Simulation summary

- La5Si3 in I4/mcm: r2SCAN meta-GGA formation enthalpy -0.7 eV/atom
- trigonal CsNa$_{5}$As$_{2}$ in P3m1: r²SCAN+rVV10 formation enthalpy -0.5 eV/atom
- Ge4SiSe6 in Cc, Hg on Si's site: the study of a defect (r²SCAN+rVV10, against HSE06's band edges) defect formation enthalpy at mid-gap E$_{F}$ under the growth conditions most favourable to the defect 0.15 eV
- RbZnCl3 in P21, neutral Zn vacancy, Zn-rich: r2SCAN meta-GGA energy of formation 4.7 eV
- hexagonal BaMo$_{6}$Te$_{3}$S$_{3}$ in P-6: r²SCAN+rVV10 K$_{0}$ 50 GPa
- orthorhombic Zn$_{2}$GaPN$_{4}$ in Pmn2$_{1}$: r²SCAN+rVV10 volume 11 Å³ per atom
- orthorhombic ScRuSi in Pnma: r2SCAN meta-GGA formation enthalpy -0.9 eV/atom
- tetragonal Ni$_{4}$Al (001) in P4/mmm: r2SCAN meta-GGA surface energy 2.3 J/m^2
- ZrS3 in P21/m, (001) surface: HSE06, as a correction to r²SCAN+rVV10 ionisation energy calculated with HSE06 6.47 eV, EA (HSE06) 4.60 eV
- Y2(CN2)3 in C2/m, (100) surface: r2SCAN meta-GGA VBM depth below vacuum 5.6 eV
- orthorhombic Ba$_{5}$Bi$_{2}$O$_{2}$ (010) in Pnma: r2SCAN meta-GGA (remark: may be polar) surface energy 0.4 J/m^2
- monoclinic RhAs$_{2}$ (rhodium diarsenide) in P2$_{1}$/c, elements: metals: r2SCAN meta-GGA formation energy of the most stable exchange antisite pair 4.30 eV
- cubic Y$_{2}$Ir$_{2}$O$_{7}$ (yttrium iridate) in Fd-3m, (331) slab: r²SCAN+rVV10 surface energy 2.0 J/m^2
- α-calcium fluoride: r2SCAN meta-GGA K$_{0}$ 90 GPa; vs lab value: bulk modulus 82.71 GPa (single crystal)
- monoclinic Mg$_{2}$CdSe$_{3}$ in Cc, interstitial oxygen: r²SCAN+rVV10, against HSE06's band edges acceptor level above the VBM 1.68 eV, min(E$_{T}$ − E$_{V}$, E$_{C}$ − E$_{T}$) for the deepest defect level 1.20 eV
- rhombohedral Sc$_{3}$IrO$_{6}$ in R-3: HSE06 hybrid DFT magnetization M 0.0 μ_B/atom
- orthorhombic SrGaAlS$_{4}$ in Fddd: r2SCAN meta-GGA magnetization M 0.0 μ_B/atom
- La5Sb4Br in Immm: r²SCAN+rVV10 K$_{0}$ 54 GPa
- tetragonal DyCu2Ge2 in I4/mmm, no. 139: r2SCAN meta-GGA K$_{0}$ 113 GPa
- Ag2CdGeTe2Se2 in C2, neutral Ag vacancy, Ag-rich: r2SCAN meta-GGA energy of formation 0.4 eV
- L12-ordered CoPt$_{3}$ (111): r2SCAN meta-GGA non-dissociative H$_{2}$S adsorption energy with the r2SCAN functional -0.67 eV
- orthorhombic KGd(CO$_{3}$)F$_{2}$ in Fddd: HSE06 hybrid DFT calculated minimum vertical gap between the valence and conduction bands 6.85 eV, calculated band gap including spin-orbit coupling 6.78 eV
- orthorhombic Sr$_{2}$OCl$_{2}$ in Ibam, fluorine-for-oxygen substitution: a hydrogen-like model (on r²SCAN+rVV10's band mass) (remark: a hydrogen-like estimate) HSE06 depth of the defect's deepest level from the nearer band edge 0.06 eV, dopant donor level below the CBM (HSE06) 0.06 eV
- hexagonal Y$_{4}$GaN$_{3}$ in P6$_{3}$/mmc: r²SCAN+rVV10 magnetization M 0.0 μ_B/atom
- monoclinic Ru$_{2}$O$_{5}$ (310) in C2/c: r2SCAN meta-GGA work function 6.2 eV
- hexagonal HfMn$_{2}$ in P6$_{3}$/mmc: r2SCAN meta-GGA K$_{0}$ 85 GPa
- trigonal Sr$_{3}$ZnTa$_{2}$O$_{9}$ (strontium zinc tantalate) in P-3m1, (10-11) slab: r2SCAN meta-GGA surface energy 1.2 J/m^2
- monoclinic GeP in C2/m: r²SCAN+D4 volumetric mass density 4.00 g cm⁻³; vs lab value: GeP (tetragonal high-pressure phase (distorted NaCl), quenched, I4mm): density 4.9 g/cm³ (X-ray density)
- trigonal CaCrTeO$_{6}$ (10-12) in P-31c: HSE06, as a correction to r²SCAN+rVV10 ionisation energy calculated with HSE06 7.83 eV, HSE06 electron affinity of the most stable surface 5.05 eV
- orthorhombic Mn$_{3}$FeGe$_{2}$ in Ibam: r²SCAN+rVV10 (remark: 49% if the elements aren't told apart) relative area of the most exposed facet family in the Wulff construction 27 %
- rhombohedral Li$_{3}$GaF$_{6}$ (lithium hexafluorogallate) in R3: r2SCAN meta-GGA formation enthalpy -3.1 eV/atom
- tetragonal Zr$_{2}$Hg$_{3}$In$_{3}$ in P4mm: r²SCAN+rVV10 volume 21 Å³ per atom